Computed values

Mo(110) covered by cubic La₂O₃(110) by r2SCAN+rVV10 (remark: an idealized interface; this method failed its lab check) → inverse interface capacitance (electronic response only) -2.5 m²/F, EOT adder in the frozen-ion approximation -0.9 Å
Cu₂SnTe₃(010)/CuAlS₂(110) contact by r2SCAN+rVV10 with HSE06 band edges (remark: this method failed a lab check: a barrier's change between two metals on one substrate) → electron barrier height 2.01 eV, hole barrier height 1.13 eV
La₄Ti₃O₁₂(0001) covered by NiPS₃(001) by r2SCAN+rVV10 → interface separation energy 0.54 J m⁻², smallest cross-interface atomic separation 3.26 Å, dipole potential step across the interface 0.21 eV
VSn₂/c-BN(001) Schottky contact by r2SCAN with HSE06 band edges (remark: this method failed its lab check) → electron barrier height 2.81 eV, hole barrier height 2.97 eV